Simulation summary

| crystal | case | functional | number of surviving As vacancies | number of surviving Ga vacancies | number of surviving In vacancies | number of surviving interstitials, off-site atoms and antisites | number of replacement atoms (excluding antisites) | final distance of the primary recoil atom from its original lattice site [angstrom] |
|---|---|---|---|---|---|---|---|---|
| ordered In0.5Ga0.5As | Ga primary knock-on atom (PKA), CuAu-ordered zinc-blende lattice, recoiling atom coordinated by 4 As, 144-atom supercell at 0 K, launched along [0.33 -1 -0.5] (25° from the nearest bonded neighbour), 1.0 Å impact parameter on the As atom 2.3 Å ahead, one trajectory, recoil energy 11.9 eV | r2SCAN molecular dynamics | 0.00 | 0.00 | 0.00 | 2 | 0.00 | 1.9 |